Simulation summary

AlN, substitutional carbon on the nitrogen site, charge +1, spin 1, about C1 symmetry, nucleus: Al with 3 N at 1.86 to 1.89 Å and 1 C at 1.97 Å, 1.97 Å from the atom with the most spin by r2SCAN on HSE06 geometries (remark: the isotropic part lacks core polarization) => isotropic ²⁷Al HFCC -24.1 MHz, ²⁷Al anisotropic hyperfine constant b (A∥ = a + 2b) 0.86 MHz
alpha-Al2O3 in R-3c, interstitial O, charge -1, spin 1/2, about C2 symmetry, nucleus: Al with 6 O at 1.86 to 2.03 Å, 2.48 Å from the atom with the most spin, mean of 2 alike by DD-PBE0 on HSE06 geometries (remark: this charge is never the stable one; the isotropic part lacks core polarization) => isotropic ²⁷Al HFCC -7.49 MHz, ²⁷Al anisotropic hyperfine constant b (A∥ = a + 2b) 0.74 MHz